DFT results

Formula; Space group; System; Theory; Result
Cd2Hg2STe3; Pm; -; PW91; lowest q = 0 optical phonon frequency ν_opt (minus sign if imaginary) 19.67 1/cm
RbCdF3; Pm-3m; on the lattice of CsCdF3; PBE+D4; "lowest q = 0 optical phonon frequency ν_opt (minus sign if imaginary) 50.79 1/cm; average electronic part of the relative permittivity 2.380; mean long-wavelength refractive index 1.543; optical birefringence (extraordinary minus ordinary) 0.000"